Calculated properties

According to PBE+D4, monoclinic ordered Cd0.75Zn0.25Te0.5Se0.5 [Pm] (-1.5% biaxial strain in the (001) plane) has a mean electron mass of 0.06 m_e.